Computed values

According to r2SCAN ΔSCF on r2SCAN+rVV10 geometries, a C atom (in C6H18N3Si; bonded to 3 H and N; C-N 1.50 Å; one of 4 alike) of reacted SiH(NMe2)3 (split into C6H18N3Si (on N and Si) and H (on N)) on bare β-Si3N4(0001) (coverage 0.67 per nm²) (remark: its lab check passed, but had no case like this; the surface is metastable, as it has a lower form; other products may be lower) has a C 1s binding energy (referenced to the vacuum level of the adsorbate-free surface, calibrated to one measured line) of 291.23 eV. According to PBEsol ΔSCF on r2SCAN+rVV10 geometries, a C atom (bonded to H, 2 C and Hf, and to Hf of the surface) of intact adsorbed HfCp(NMe2)3 on hydroxylated monoclinic HfO2(001), with 7.6 bridging OH per nm² (coverage 0.95 per nm²) (remark: its lab check passed, but had no case like this; partly dissociated, with a bond stretched by over 18%; at best metastable, as a reacted form is lower) has a C 1s binding energy (referenced to the vacuum level of the adsorbate-free surface, calibrated to one measured line) of 288.75 eV. At the r2SCAN ΔSCF on r2SCAN+rVV10 geometries level, a C atom (in C4H10InO3; bonded to 2 H, C and In) of the adsorbed product of the step O-InEt2* + O3 → O-InEt(OOOEt)* (earlier: InEt3 binds at O-H and loses Et as C2H6) on (101)-oriented α-cristobalite SiO2 with a single-silanol surface concentration of 4.9 × 10¹⁴ cm⁻² (adsorbed at a surface density of 0.61 × 10¹⁴ per cm²) (remark: its lab check passed, but had no case like this; the product may have lower forms) shows a C 1s binding energy (referenced to the vacuum level of the adsorbate-free surface, calibrated to one measured line) of 289.95 eV.